PBEsol gives Pb substituting for Ti in AlB2-type TiB2 (P6/mmm) (1 in 8) a D(E) averaged from about 0.4 eV below to about 0.4 eV above E_F of 0.235 states/eV per atom.
optB88-vdW predicts that the Zr_Sr defect in ordered Ba₀.₅Sr₀.₁₂₅Ca₀.₃₇₅ (P4/mmm) (1 in 4) has a D(E) averaged from about 0.4 eV below to about 0.4 eV above E_F of 1.487 states/eV per atom.
HISS gives the Ag_Pd defect in Pd₂B (Pnnm) (1 in 16) a D(E) averaged from about 0.4 eV below to about 0.4 eV above E_F of 0.201 states/eV per atom.
HSE06 predicts that the neutral V_C defect (next to 2 Ta and 4 Ti) in Ti₄TaC₅ (I4/m) (30-atom cell) has a D(E) averaged from about 0.4 eV below to about 0.4 eV above E_F of 0.162 states/eV per atom.